Simulation summary

La6GeTe3S2(010) slab [C2/m], 6.4 Å thick | HSE06 | work function Φ: 2.46 eV
Hf2IrPd, (001) film, about 9 Å thick (on the ordered crystal's own axes) | PBEsol | work function Φ: 4.19 eV
Ba4Ag2N, (010) film, roughly 12 angstroms thick, using the ordered phase's crystallographic axes, outermost barium atoms replaced by calcium | GAM | work function Φ: 2.52 eV
Cu7Al(11-20) slab [R-3m], 6.4 Å thick | r2SCAN | work function Φ: 4.36 eV
MoCoNi2(001) slab [Cmcm], 4.1 Å thick | r2SCAN | work function Φ: 5.17 eV
Ti4Mo [I4/m], (101) surface, 8.7 Å film | rVV10 | work function Φ: 3.87 eV
Zr3MnAl3Si2(10-10) slab [P-62m], 22.7 Å thick | r2SCAN | work function Φ: 3.62 eV
CdIn2GeAs4(100) slab [I-42m], 15.1 Å thick | PBEsol+D3 | work function Φ: 3.83 eV
IrAuSn4 [P4/mmm], (101) surface, 3.8 Å film | HSE06 | work function Φ: 4.30 eV
TiZn3(0001) slab [P63/mmc], 6.4 Å thick | LDA | work function Φ: 4.46 eV
ScHfP2 [I41/amd], (110) surface, 7.4 Å film | HISS | work function Φ: 3.90 eV
ScHfIr2, (100) film, ~9 Å thick ({110} of the parent cubic lattice), outermost Ir replaced by Pt | MS1 | work function Φ: 3.97 eV
PdNiSn, (010) film, film thickness ~9 Å, plane indexed on the ordered lattice | HSE06 | work function Φ: 4.55 eV
Zr6N2O(001) slab [Pnnm], 19.5 Å thick | r2SCAN | work function Φ: 2.96 eV
LaPtAuGa2 [P4/nmm], (110) surface, 6.6 Å film | HSE06 | work function Φ: 3.78 eV
Fe3Ga2(11-20) slab [R-3m], 8.1 Å thick | r2SCAN | work function Φ: 4.63 eV